Simulation summary

- gallium arsenide (GaAs), interstitial oxygen atom: DD-RSH-CAM (remark: a lower state may be missing; a further charge may be stable; this method missed its lab check) highest stable charge 0.00 e, lowest stable charge -2 e
- InAl<sub>7</sub>N<sub>8</sub> in Cm, substitutional zirconium on the indium site, chemically ordered alloy: DD-RSH-CAM (remark: a lower state may be missing; a further charge may be stable; this method missed its lab check) highest stable charge 1 e, lowest stable charge 0.00 e